Computed values

## Cd4Te3Se (space group Pmm2)
r2SCAN+rVV10 and r2SCAN results
remark: signs depend on the cell's orientation
piezoelectric stress coefficient (e15): 0.12 C/m²
piezoelectric stress coefficient (e24): -0.12 C/m²
piezoelectric stress coefficient (e31): 0.11 C/m²
piezoelectric stress coefficient (e32): -0.11 C/m²
piezoelectric stress coefficient (e33): -0.01 C/m²

## SrZnAsF (space group P4/nmm)
r²SCAN results
rms displacement along one axis at 298 K (Sr): 0.095 Å
rms displacement along one axis at 298 K (Zn): 0.107 Å
rms displacement along one axis at 298 K (As): 0.091 Å
rms displacement along one axis at 298 K (F): 0.102 Å

## YInTeSe (space group R3m)
r2SCAN+rVV10 results
rms displacement at 298 K (Y, c): 0.138 Å
rms displacement at 298 K (Y, perpendicular to c): 0.096 Å
rms displacement at 298 K (In, c): 0.174 Å
rms displacement at 298 K (In, perpendicular to c): 0.176 Å
rms displacement at 298 K (Te, c): 0.124 Å
rms displacement at 298 K (Te, perpendicular to c): 0.109 Å

## olivine-type Mg2SnS4, holes
r2SCAN + spin-orbit coupling results
Seebeck coefficient at 600 K (doping 1e+18 per cm³): 736 μV/K
Seebeck coefficient at 600 K (doping 1e+19 per cm³): 538 μV/K
Seebeck coefficient at 600 K (doping 1e+20 per cm³): 341 μV/K
Seebeck coefficient at 600 K (doping 1e+21 per cm³): 155 μV/K

## SrAgP (space group P63/mmc)
r²SCAN results
highest mode slope: 8.3 cm-1/GPa
highest mode Gruneisen parameter: 2.03
least Gruneisen parameter of modes from 50 cm-1: -0.4
bulk modulus: 59 GPa

## C2H6KN4O4P (space group Fdd2)
r2SCAN+rVV10 results
volume: 9.8 Å³/atom

## CuGaGeTe4 (space group I-4)
r2SCAN+rVV10 and r2SCAN results
elastic constant (C16): 0.1 GPa

## AuGa5Te8 (space group C2)
r2SCAN + spin-orbit coupling results
remark: The undoped crystal's own electrons and holes change the coefficient by 10 μV/K or more up to 10¹⁸ per cm³ at 300 K, up to 10¹⁹ at 600 K and up to 10²⁰ at 900 K, and the second set's often at heavier doping and lower temperature too. Those values, of which some even have their sign reversed, hang on the gap, and on giving electrons and holes the same relaxation time. r2SCAN usually makes a gap too narrow. HSE06 gives these bands a gap of 0.44 eV
undoped Seebeck coefficient (300 K): -118 μV/K
undoped Seebeck coefficient (600 K): -96 μV/K
undoped Seebeck coefficient (900 K): -85 μV/K

## Ca2ZrF8 (space group I-42m)
r²SCAN results
remark: has imaginary modes
highest polar longitudinal frequency: 627 cm-1

## Mg4HgS5 (space group R3m), conduction electrons
r2SCAN + spin-orbit coupling results
Seebeck coefficient at 300 K (doping 1e+18 per cm³): -345 μV/K
Seebeck coefficient at 300 K (doping 1e+19 per cm³): -164 μV/K
Seebeck coefficient at 300 K (doping 1e+20 per cm³): -41 μV/K

## titanium(III) oxide chloride (space group Pmmn), calculated at 300 K
r2SCAN+U+rVV10 results
median free path (heat carriers): 25 nm
median speed (heat carriers): 3.4 km/s
median lifetime (heat carriers): 7.2 ps

## dizinc titanate (space group P4322)
r²SCAN results
vibrational free energy (50 K): 63 meV/atom
vibrational free energy (100 K): 62 meV/atom
vibrational free energy (200 K): 52 meV/atom
vibrational free energy (298 K): 36 meV/atom
vibrational free energy (600 K): -52 meV/atom
vibrational free energy (1000 K): -225 meV/atom

## BiTeSe (space group C2/m)
HSE06 + spin-orbit coupling results
undoped conductivity over relaxation time (300 K): 0.35 ×10¹⁸ per Ω m s
undoped conductivity over relaxation time (600 K): 1.7 ×10¹⁸ per Ω m s
undoped conductivity over relaxation time (900 K): 4.5 ×10¹⁸ per Ω m s

## calcite-type indium(III) borate (space group R-3c)
r²SCAN results
mean linear thermal expansion (1000 K): 6.8 ppm/K
mean linear thermal expansion (1300 K): 7.0 ppm/K

## α-hafnium tungstate
r²SCAN results
rms displacement along one axis at 0 K (Hf): 0.030 Å
rms displacement along one axis at 0 K (W): 0.032 Å
rms displacement along one axis at 0 K (O): 0.068 Å

## Pd3Te2 (space group R32)
PBEsol + spin-orbit coupling results
resistivity at 300 K: 16.0 μΩ cm